Simulation summary

trigonal HfV2O6 [P-3m1]
functional: PBE
energy of formation: -2.42 eV/atom

benitoite (BaTiSi3O9)
functional: r2SCAN
calculated band gap: 3.71 eV

HfV5CN5 [P3m1], on the lattice of HfMo5CN5
functional: PBE
density of states within about 0.4 eV of the Fermi level: 0.667 states/eV per atom
spin polarisation near the Fermi level: -0.86 %
largest spin moment on one atom: 0.097 μB

orthorhombic ZrTaMo2Si4 [Pmm2]
functional: r2SCAN
volume: 15.8 Å³/atom

hexagonal Mn3Fe3Sn2 [P-6m2]
functional: PBE
density of states within about 0.2 eV of the Fermi level: 0.772 states/eV per atom
spin polarisation near the Fermi level: 26.38 %
largest spin moment on one atom: 1.897 μB

orthorhombic HfSn2GeO8 [Pmmm], biaxially strained by +0.8% in the (100) plane
functional: LDA
calculated band gap: 1.09 eV

Bi2InSbTe6, two-dimensional crystal
functional: r2SCAN+D3(BJ)
calculated smallest direct gap: 1.064 eV

ScZnAlO4 [R3m], -3% biaxial strain in the (0001) plane
functional: PBEsol
energy relative to the unstrained cell: 21.26 meV/atom
mean in-plane stress, positive in tension: -10.79 GPa

rhombohedral AlRu [R-3m]
functional: PBE+rVV10L
density of states within about 0.2 eV of the Fermi level: 0.749 states/eV per atom
mean Fermi velocity: 4.209 10⁵ m/s

trigonal HfTi4Se10 [P-3m1]
functional: SCAN
density of states within about 0.4 eV of the Fermi level: 0.226 states/eV per atom

Co3Al [Pm-3m]
functional: PBEsol
density of states within about 0.2 eV of the Fermi level: 1.589 states/eV per atom
mean Fermi velocity: 1.633 10⁵ m/s
spin polarisation near the Fermi level: -76.12 %
largest spin moment on one atom: 1.277 μB

tetragonal AsGa2AlN4 [P-42m]
functional: PBEsol
lowest optical phonon at the zone centre (negative if imaginary): 137.3 cm⁻¹

orthorhombic LuLaTe6 [Amm2], ε_[100] = +1.2%, uniaxial
functional: PBE+D3(BJ)
volume: 29.8 Å³/atom

half-Heusler TaFeSb [F-43m], ε_[110] = +3%, uniaxial
functional: PBE
calculated smallest direct gap: 1.419 eV

monoclinic W3Mo5 [C2], biaxially strained by +1.2% in the (001) plane
functional: r2SCAN
lattice constant a: 5.537 Å
lattice constant b: 18.08 Å
lattice constant c: 2.719 Å
density: 13.37 g/cm³
mean distance to the nearest neighbour: 2.719 Å
shortest distance from W to its first shell of neighbours: 2.719 Å

tetragonal strontium magnesium tungstate
functional: PBE0@PBE
calculated smallest direct gap: 5.456 eV
measured: optical gap 3.6 eV (onset of absorption, approximate)